DFT results

Formula & Symmetry & System & Method & Remark & ΔE_sub [eV] \\
\hline
In6As5Sb & P-1 & Ge substituting for As (site 2 of 3), 1 in 10 & r2SCAN+D3(BJ) & - & 0.9 \\
W2Ru5Co & Amm2 & Zr-on-W substitution (site 1 of 2), 1/8 substitution & LDA & doubtful: it includes the strain energy of another functional's geometry & 0.1 \\
Y6CoCu5 & C2/m & Ni-on-Cu substitution (site 2 of 3), 1/10 substitution & r2SCAN+rVV10 & - & -0.2 \\
Y5C & R-3m & P-on-C substitution, 1/4 substitution & LDA & doubtful: it includes the strain energy of another functional's geometry & -1.7 \\